First-principles data

monolayer HfS2 on a polar monolayer of CuBiP2S6, √3×√3 on 1×1 cells, rotated by 30°, the polar layer strained to fit, the polar layer's dipole towards HfS2, which lies on its side with the Cu | HSE06 on r2SCAN+rVV10 geometries (remark: not checked against measurements) | valence band offset (HfS2's edge minus the polar layer's): -0.612 eV | valence band edge of HfS2 relative to the vacuum below the polar layer: -7.384 eV | conduction band offset (HfS2's edge minus the polar layer's): -1.465 eV | conduction band edge of HfS2 relative to the vacuum below the polar layer: -5.291 eV